At the r2SCAN meta-GGA level, Sn2Ge3SSe4 in R3m (-1.2% biaxial strain in the (10-10) plane) shows a strain energy of 1.285 meV atom⁻¹ and an average in-plane stress (tensile positive) of -0.587 GPa.
At the r2SCAN meta-GGA level, Ti in Pm-3n shows a net magnetization of 0.90 Bohr magnetons per atom.
According to DFT (PBEsol), PbHfSiO5 in C2/c (+1.5% biaxial strain in the (100) plane, other dimensions held) (remark: doubtful) has an electron band mass of 1.39 m₀.
At the rVV10 level, C4H12Ge in Pnma shows an electron band mass of 0.53 m₀.
According to PET-OMat-S (machine-learned potential), Ag₂MgSiSe₄ in I-42m (remark: without LO-TO splitting) has a highest-frequency Γ mode without LO–TO splitting of 393 cm-1.
According to r2SCAN meta-GGA, PdSn in Pnma (+1.5% uniaxial strain along [100]) has a density of states within about 0.2 eV of the Fermi energy of 0.230 states/eV per atom, a strain energy of 0.793 meV atom⁻¹ and an applied uniaxial stress (σ > 0 for tension) of 0.809 GPa.
According to MN12-SX, C₂H₂Cl₄ in P2₁/c (at a pressure of 1 GPa) has a calculated minimum direct band gap of 6.703 eV.
According to SevenNet-0 (machine-learned potential), intermetallic MgTi₃Ru₄ in R-3m (at the lattice parameters of MgTi₃Fe₄) has an elastic stiffness constant C44 of 74.47 GPa, a Hill-averaged Poisson ratio of 0.381, an isotropic aggregate V_P of 6.915 km s⁻¹, a polycrystalline transverse sound velocity of 3.035 km s⁻¹ and an elastic-constant Debye temperature T_D of 431.8 K.
At the DFT (PBEsol) level, MgHfYAg in P4mm shows a mean atomic volume of 22.3 A^3/atom.
According to DFT-LDA, PtSeO₄ in Cmcm has a mean atomic volume of 11.2 A^3/atom.
At the revTPSS level, intermetallic Hf₄CuAl in P4/mmm (at the lattice parameters of Ti₄CuAl) shows a density of states within about 0.2 eV of the Fermi energy of 0.680 states/eV per atom.
According to DFT (PBEsol), half-Heusler TiCoAs in F-43m has a calculated minimum direct band gap of 2.083 eV.
According to r2SCAN meta-GGA, titanium silicide (Ti₅Si) in R32 (at a pressure of 7.5 GPa) has a calculated band-gap energy of 0.00 eV.
At the sX-LDA level, Ca₃GeSe₄ in P4/mmm shows a calculated minimum direct band gap of 1.258 eV.
According to r2SCAN meta-GGA, LaCoNb2O7Br in P4/mmm has a ΔE_f of -2.74 eV/atom.
At the PET-OMat-S (machine-learned potential) level, iron cobalt boride (FeCo₂B) in Pnma ((010) plane strained biaxially by +2.4%) shows a mean atomic volume of 9.8 A^3/atom.
According to PET-OMat-S (machine-learned potential), intermetallic Ba₆MgHg in I4/mmm has an isotropic shear modulus μ (Hill approximation) of 7.11 GPa, a Hill Young's modulus E_H of 17.45 GPa, an elastic stiffness constant C11 of 19.29 GPa, an elastic stiffness constant C12 of 7.25 GPa, an elastic stiffness constant C13 of 6.46 GPa and an elastic stiffness constant C33 of 17.41 GPa.
According to DFT (PBEsol), intermetallic AlMn in P4/mmm (remark: not the ground state) has a net magnetization of 0.00 Bohr magnetons per atom.
At the HSE03 level, intermetallic Mn₅Pb₂Al in I4/mmm (remark: doubtful: it relaxed to a cell whose proportions differ from the given one's by over 8%) shows an elastic stiffness constant C13 of 41.28 GPa, an elastic stiffness constant C33 of 35.31 GPa, an elastic stiffness constant C44 of 27.38 GPa, a maximum atom-resolved spin moment of 4.372 μ_B, a Hill-averaged Poisson ratio of 0.329 and an isotropic aggregate V_P of 2.930 km s⁻¹.
According to GW (G0W0 from HSE06), hafnium zirconium selenide (Hf₂ZrSe₆) in R-3 has a calculated band-gap energy of 1.39 eV.
According to PET-OMat-S (machine-learned potential), cobalt nickel sulfide (Co₃NiS₆) in R-3 has a min. optical phonon freq. at Γ (imag. as negative) of 122.8 cm-1.
At the DFT (PBEsol) level, strontium mercury phosphide (Sr₃Hg₂P₄) in C2/m shows a crystal density of 6.061 g/cm^3, an average distance from each atom to its closest neighbor of 2.682 Å, a unit cell dimension a of 15.91 Å, a b of 4.342 Å, a unit-cell parameter c of 6.745 Å and an angle β between the conventional lattice vectors a and c of 112.1 degrees.
At the r2SCAN meta-GGA level, intermetallic HfIrGa₅ in P4/mmm shows a unit cell dimension a of 4.219 Å, a unit-cell parameter c of 6.628 Å, a crystal density of 10.13 g/cm^3 and an average distance from each atom to its closest neighbor of 2.617 Å.
At the MS0 level, Ca₄Sr₂SeTe₅ in C2/m (+1% axial strain in the [010] direction) shows a calculated band-gap energy of 2.12 eV.